[rev-vdW-DF2] AgSr₂ (I4/mcm, #140): density of states within about 0.2 eV of the Fermi level = 0.845 states/eV per atom
[MS-PBEl] TaWMo2As4 (Pmm2), on the lattice of TaWMo2P4: density of states within about 0.2 eV of the Fermi level = 0.436 states/eV per atom
[LDA] RuIr2 (I4/mmm), on the lattice of RuPt2: density of states within about 0.2 eV of the Fermi level = 0.921 states/eV per atom, mean Fermi velocity = 6.019 10⁵ m/s
[rVV10] Te₄TiZr (P2/m, #10), biaxially strained by +2.4% in the (100) plane: density of states within about 0.2 eV of the Fermi level = 0.416 states/eV per atom, energy relative to the unstrained cell = 8.587 meV/atom, mean in-plane stress, positive in tension = 1.918 GPa
[HSE06] CN₃RuTi₃ (P4mm, #99), with the lattice vectors of Ti₃NbCN₃: density of states within about 0.2 eV of the Fermi level = 0.170 states/eV per atom
[HSE06] GaScTa (P4/nmm, #129) (remark: doubtful): density of states within about 0.2 eV of the Fermi level = 0.309 states/eV per atom
[r2SCAN] Ta2V3Mn (R-3m), on the lattice of Zr2V3Mn: density of states within about 0.2 eV of the Fermi level = 0.443 states/eV per atom
[r²SCAN+rVV10] GaNiPdZr (F4̄3m, #216), with the lattice vectors of ZrPdNiSn: density of states within about 0.2 eV of the Fermi level = 0.729 states/eV per atom, mean Fermi velocity = 3.732 10⁵ m/s, largest spin moment on one atom = 0.000 μB